Calculated properties

[DFT (r2SCAN)] Ge4Si7Sn3 (space group Cm, No. 8), Sn_Si^{0} center (site 5 of 7), calculated in a cell of 42 atoms: mean outward shift of the defect site's first shell of neighbours = 0.166 Å, largest shift of a host atom = 0.188 Å